Simulation summary

We ran r²SCAN shifted to the HSE06 gap + SOC on CsTlAl2Cl8 (R-3) and found that its refractive index at long wavelengths is 1.69, its electronic permittivity is 2.86, its refractive index at 589 nm is 1.72, its birefringence at long wavelengths is 0.004, its birefringence at 589 nm is 0.004 and its Abbe number is 38.